First-principles data

(101) Mg4NbPd5 surface (P4/mmm, no. 123), 8.7 Å film by HSEsol => density of electronic states g(E) within roughly 0.2 eV on either side of the Fermi level 0.397 states/eV per atom
(110) CuPtZr4 surface (P4/mmm, no. 123), 4.6 Å film by r2SCAN+SOC => E_vac − E_F 3.8 eV
Si7C (Cm), Ga substituting for C (site 2 of 2), 1 in 4 by r²SCAN => length of lattice vector a 13.84 angstrom, unit-cell parameter b 3.682 angstrom, length of lattice vector c 12.77 angstrom, average nearest-neighbor distance at the 4-coordinate dopant site 2.369 angstrom, ΔV_atom/V_atom 4.185 %
(10-10) AlCCrTa surface (P63mc, no. 186), 10.3 Å film by r²SCAN => density of electronic states g(E) within roughly 0.2 eV on either side of the Fermi level 0.451 states/eV per atom, spin polarization P close to the Fermi level 21.27 %
BeCl3Rb (Cmc21, no. 36), F_i^{0} center, 30-atom cell by CAM-B3LYP (remark: doubtful) => calculated max. energy gap near E_F 5.373 eV
CaNi2P2O8 (R-3), Sr substituting for Ca, 1 in 4 by DD-RSH-CAM => calculated max. energy gap near E_F 8.207 eV, calculated highest occupied to lowest unoccupied eigenvalue gap 8.207 eV, total magnetic moment per cell 0.000 Bohr magnetons, largest single-site spin moment (m_max) 1.857 Bohr magnetons
(100) Ag2BaBi2 surface (P4/nmm, no. 129), 4.9 Å film by r2SCAN+SOC (remark: doubtful: it includes the strain energy of another functional's geometry) => surface energy γ 0.5 J/m^2
Ba3MgAg2 (P4/mmm) by r²SCAN => calculated band-gap energy 0.0 eV